Simulation summary

Rb2Si4O9 [P63/m], temp. 300 K | r2SCAN meta-GGA | lattice thermal conductivity (a): 4.2 W/(m K) | lattice thermal conductivity (b): 4.2 W/(m K) | lattice thermal conductivity (c): 7.3 W/(m K)
CaCrF5 [P21/c] | HSE06 hybrid DFT | electronic permittivity: 2.18 | refractive index: 1.48 | birefringence: 0.014 | reflectance below the gap: 0.037 | electronic polarisability: 6.53 Å³ per formula unit